DFT results

formula	space group	case	method	remark	electron work function [eV]
Co3Zn	P-6m2	(11-20) surface, 3.8 Å film	r2SCAN meta-GGA	-	4.34
Ca3Mg2Zn2	-	(100) film, about 11 Å thick (on the ordered crystal's own axes), with Cd for the outermost Mg	DFT (PBEsol)	-	3.31
GaInAgLa	F-43m	(110) facet, 10.0 Å thick film	r²SCAN+rVV10	-	3.60
AlPdMgBa	R3m	(11-20) facet, 11.2 Å thick film	r2SCAN meta-GGA	-	2.98
Cu3Si2	R-3m	(10-11) facet, 9.3 Å thick film	r2SCAN meta-GGA	-	4.60
CuAg9	P4/mmm	(101) facet, 11.3 Å thick film	HSE03	doubtful	4.09
WTa3Se8	Cm	sheet, 2 ML	HISS	-	5.66
Ir2Rh	I4/mmm	(100) surface, 4.0 Å film	DFT (PBEsol)	-	4.77
Zn3Zr2Sc	P4/mmm	(110) facet, 9.3 Å thick film	r2SCAN meta-GGA	-	4.02
tin selenide (SnSe)	-	(110) film, approximately 8 Å thick, with Te on the outermost Se sites	HSE03	doubtful	3.88
Pd5Ti2	C2/c	(001) facet, 10.6 Å thick film	HSE06 hybrid DFT	-	3.99
AlY2	Pnma	(001) facet, 9.4 Å thick film	DFT (PBEsol)	-	3.46
BiSc2O	P4/nmm	(100) facet, 10.5 Å thick film	HSE06 hybrid DFT	-	3.18
BiAlSe	-	Pb_Bi center in a sheet, on 1 of 12 sublattice sites	HSE06 hybrid DFT	doubtful	4.05
SbSe2	-	sheet	TASK	-	5.34
Al7Ga2W2	C2/m	(010) facet, 12.2 Å thick film	DFT (PBEsol)	-	4.06
Sn2InPd3	Cmcm	(110) facet, 12.2 Å thick film	DFT (PBEsol)	-	4.39
GaNi2Hf2	P4/mbm	(101) facet, 11.8 Å thick film	HSE06 hybrid DFT	-	3.52
TaRh2Al	P4/mmm	(110) surface, 10.2 Å film	DFT (PBEsol)	-	4.71
AlGeP	P3m1	(11-20) facet, 5.9 Å thick film	r2SCAN meta-GGA	-	5.18
Ni8Ta5	R-3m	(10-11) facet, 8.1 Å thick film	HSE06 hybrid DFT	-	4.57
Ga5Zr3	Cmcm	(110) facet, 11.0 Å thick film	DFT (PBEsol)	-	4.25
Pt5Co3Fe2	P4/mmm	(110) facet, 7.6 Å thick film	HSE12	doubtful: the cells may be in different spin or electronic states, so their differences needn't come from the stated change	4.69
Ce2O2S	P-3m1	(11-20) surface, 3.9 Å film	DFT (PBEsol)	-	2.18